Calculated properties

CoSi2 in Fm-3m, cleavage through a sheet of Ta on Co sites in the (111) plane, fluorite-type structure, 2.05 Ta per nm² or 1 per 4 primitive cells of the plane, neutral cell, cut between atomic planes 1.53 Å apart, with Si outermost on both sides; r2SCAN meta-GGA (remark: not checked against measurements); rigid ΔW_sep per Ta atom (doped minus pure crystal): -0.46 eV; maximum traction under rigid separation: 29.5 GPa; relative change in maximum cleavage stress compared with the pristine crystal: -4.1 %